diamond (carbon), Ag_{C} defect, charge -2, spin 1/2, about Cs symmetry, nucleus: Ag with 12 C at 1.90 to 2.59 Å, part of the defect, 1.91 Å from the atom with the most spin; hybrid DFT (HSE06) (remark: transition-metal guests' couplings missed their lab check; the orbital term is left out, and may be large); axial component b of the ¹⁰⁷Ag hyperfine tensor (A_∥ = A_iso + 2b) -38.9 MHz
antiferrodistortive strontium titanium trioxide, Ag_{Ti} defect, charge 0, spin 1/2, about C1 symmetry, nucleus: Ag with 6 O at 1.97 to 2.11 Å, part of the defect and with the most spin; DD-PBE0 on HSE06 geometries (remark: transition-metal guests' couplings missed their lab check; this charge is never the stable one; some of the distortion may be the host's own; the orbital term is left out, and may be large); axial component b of the ¹⁰⁷Ag hyperfine tensor (A_∥ = A_iso + 2b) -25.7 MHz